Simulation summary

Q: What does r²SCAN+SOC give for orthorhombic Au1 C1 Zr2 (001) [Cmcm, #63] (4.7 Å thick film) (remark: doubtful: it includes the strain energy of another functional's geometry)?
A: The surface energy is 1.62 J/m2.

Q: What does LDA give for tetragonal B2 Fe2 La3 N3 (100) [I4/mmm, #139] (5.5 Å thick film) (remark: doubtful: it includes the strain energy of another functional's geometry)?
A: The surface energy is 1.92 J/m2.

Q: What does HSE06 give for the (101) surface of Ti6CSb2 [Fm-3m] (9.6 Å film) (remark: doubtful: it includes the strain energy of another functional's geometry)?
A: The surface energy is 1.47 J/m2.

Task: estimate the HSEsol result for the (0001) surface of WMoRu6 [P-3m1] (8.6 Å film) (remark: doubtful: it includes the strain energy of another functional's geometry).
Answer: surface energy 2.96 J/m2

Q: What does optB88-vdW give for monoclinic S3 Sn1 Sr2 (001) [C2/c, #15] (7.9 Å thick film) (remark: doubtful: it includes the strain energy of another functional's geometry)?
A: The surface energy is 0.62 J/m2.

Task: estimate the WC result for the (101) surface of CrCuAl [P4/nmm] (8.3 Å film) (remark: doubtful: it includes the strain energy of another functional's geometry).
Answer: surface energy 2.38 J/m2

Task: estimate the HISS result for rhombohedral Au2 In1 Sn1 (11-20) [R3m, #160] (5.9 Å thick film) (remark: doubtful: it includes the strain energy of another functional's geometry).
Answer: surface energy 0.55 J/m2

Q: What does r2SCAN give for rhombohedral Ir1 Pt3 Sb8 (0001) [R-3, #148] (3.7 Å thick film)?
A: The surface energy is 0.69 J/m2.